Computed values

We ran DFT (r2SCAN) on the (110) Al2BeSiP4 surface [I-4] (remark: may be polar) and found that its E_surf is 1.2 J m⁻².

We ran DFT (PBEsol) on the (100) Ti3O4F surface [Cmcm] and found that its E_surf is 0.7 J m⁻².

We ran r2SCAN+rVV10 on the (314) surface plane of magnesium ruthenium oxide MgRu2O8 [P1] (remark: perhaps lowered by a distortion) and found that its E_surf is 0.2 J m⁻².

We ran DFT (r2SCAN) on the (12-32) BaSO3 surface [R3m] and found that its E_surf is 0.4 J m⁻².

We ran DFT (r2SCAN) on the (010) surface plane of hafnium tantalum arsenide HfTa2As [Cmcm] and found that its E_surf is 1.6 J m⁻².

We ran DFT (r2SCAN) on the (01-12) surface plane of hafnium titanium carbide Hf2TiC3 [P-3m1] and found that its E_surf is 1.8 J m⁻².

We ran DFT (r2SCAN) on the (11-20) surface plane of Cr-Al compound Cr4Al [R-3m] and found that its E_surf is 2.4 J m⁻².

When the (10-1) surface of Pd2Ga2O7 [C2/m] is calculated with DFT (r2SCAN), the E_surf is 1.0 J m⁻².

When the (102) surface plane of copper beryllium tin telluride Cu2BeSnTe4 [I-4] is calculated with r2SCAN+rVV10 (remark: may be polar), the E_surf is 0.6 J m⁻².

When the (211) surface of antifluorite Mg2Sn [Fm-3m] is calculated with r2SCAN+rVV10, the E_surf is 0.9 J m⁻².

When the (0001) surface of Cu2GaO4 [R-3m] is calculated with DFT (r2SCAN), the E_surf is 0.7 J m⁻².

When the (100) surface plane of cadmium zinc oxide CdZn2O3 [Imm2] is calculated with DFT (r2SCAN), the E_surf is 1.0 J m⁻².

When the (210) surface plane of Mn-Fe-Co compound MnFeCo2 [Fm-3m] is calculated with DFT (r2SCAN), the E_surf is 2.7 J m⁻².

When the (201) surface plane of scandium titanium nitride Sc3TiN3 [Cm] is calculated with DFT (PBEsol), the E_surf is 1.9 J m⁻².

We ran r2SCAN+rVV10 on the (100) ordered W0.75Mo0.25 surface [Pm-3n] and found that its E_surf is 3.8 J m⁻².

When the (01-15) surface of Sc4SiBiTe2 [R-3m] is calculated with DFT (r2SCAN), the E_surf is 0.7 J m⁻².

We ran DFT (r2SCAN) on the (001) ordered BeIn0.5Ga1.5SnAs4 surface [P-4] and found that its E_surf is 0.9 J m⁻².

We ran DFT (r2SCAN) on the (131) surface of Sc2WC3 [C2/m] and found that its E_surf is 1.3 J m⁻².

We ran r2SCAN+rVV10 on the (021) surface plane of strontium platinum arsenide Sr2PtAs2 [Cmc2_1] (remark: may be polar) and found that its E_surf is 1.1 J m⁻².

We ran r2SCAN+rVV10 on the (010) In3AsTe3 surface [Cm] and found that its E_surf is 0.5 J m⁻².

When the (01-12) surface plane of magnesium manganese titanium oxide MgMnTi2O6 [R3] is calculated with r2SCAN+U, the E_surf is 1.3 J m⁻².

When the (10-10) surface plane of zinc gallium oxide ZnGa2O4 [R-3] is calculated with DFT (r2SCAN), the E_surf is 1.0 J m⁻².

When the (0001) SnSeS surface [P-3m1] is calculated with r2SCAN+rVV10, the E_surf is 0.1 J m⁻².

When the (011) surface plane of cesium praseodymium copper telluride CsPrCuTe3 [Cmcm] is calculated with r2SCAN+rVV10, the E_surf is 0.4 J m⁻².